First-principles data

* RuCuAl4 (Cmmm), -1.5% biaxial strain in the (100) plane, other dimensions held: optB88-vdW density of states within about 0.2 eV of the Fermi level 0.359 states/eV per atom, energy relative to the unstrained cell 6.232 meV/atom, mean in-plane stress, positive in tension -4.826 GPa